DFT results

## trigonal ordered W$_{0.5}$Mo$_{0.5}$SeS in P$\bar{3}$m1, absolute temperature 600 K
r2SCAN+rVV10 results
median MFP of heat-carrying phonons: 100 nm
median group velocity of heat-carrying phonons: 2.9 km s⁻¹
median heat-carrier lifetime: 26 ps

## Tm2Ru2O7 in Fd-3m, at 300 K
r²SCAN results
median MFP of heat-carrying phonons: 72 nm
median group velocity of heat-carrying phonons: 3.1 km s⁻¹
median heat-carrier lifetime: 23 ps

## orthorhombic NiCrTiS$_{4}$ in Imma, absolute temperature 300 K
r²SCAN results
median MFP of heat-carrying phonons: 76 nm
median group velocity of heat-carrying phonons: 3.1 km s⁻¹
median heat-carrier lifetime: 21 ps

## orthorhombic PdSnS in Pca2$_{1}$, absolute temperature 300 K
r²SCAN results
median MFP of heat-carrying phonons: 120 nm
median group velocity of heat-carrying phonons: 2.4 km s⁻¹
median heat-carrier lifetime: 40 ps

## cubic Co$_{3}$NiSi$_{8}$ in Pm$\bar{3}$m, absolute temperature 300 K
r²SCAN results
median MFP of heat-carrying phonons: 34 nm
median group velocity of heat-carrying phonons: 4.1 km s⁻¹
median heat-carrier lifetime: 7.6 ps

## tetragonal BaCo$_{4}$Sb$_{2}$O$_{12}$ in I4/m, absolute temperature 300 K
r2SCAN+U results
median MFP of heat-carrying phonons: 49 nm
median group velocity of heat-carrying phonons: 3.2 km s⁻¹
median heat-carrier lifetime: 15 ps

## tetragonal AgAlSiTe$_{4}$ in I$\bar{4}$, absolute temperature 600 K
r2SCAN+rVV10 results
median MFP of heat-carrying phonons: 37 nm
median group velocity of heat-carrying phonons: 1.7 km s⁻¹
median heat-carrier lifetime: 19 ps

## CaBe(PO4)F in P21/c, at 600 K
r²SCAN results
median MFP of heat-carrying phonons: 6.8 nm
median group velocity of heat-carrying phonons: 3.6 km s⁻¹
median heat-carrier lifetime: 1.8 ps

## monoclinic manganese bismuth selenide (Bi$_{2}$MnSe$_{4}$) in C2/m, absolute temperature 300 K
r2SCAN+rVV10 results
median MFP of heat-carrying phonons: 13 nm
median group velocity of heat-carrying phonons: 1.4 km s⁻¹
median heat-carrier lifetime: 9.0 ps

## monoclinic ordered CuInTe$_{0.5}$S$_{1.5}$ in C2, absolute temperature 300 K
r²SCAN results
median MFP of heat-carrying phonons: 140 nm
median group velocity of heat-carrying phonons: 2.3 km s⁻¹
median heat-carrier lifetime: 64 ps

## orthorhombic TiRu$_{7}$O$_{16}$ in Immm, absolute temperature 300 K
r²SCAN results
median MFP of heat-carrying phonons: 83 nm
median group velocity of heat-carrying phonons: 4.1 km s⁻¹
median heat-carrier lifetime: 16 ps

## trigonal Ag$_{2}$GeTeO$_{6}$ in P$\bar{3}$1c, absolute temperature 300 K
r²SCAN results
median MFP of heat-carrying phonons: 3.4 nm
median group velocity of heat-carrying phonons: 2.4 km s⁻¹
median heat-carrier lifetime: 1.5 ps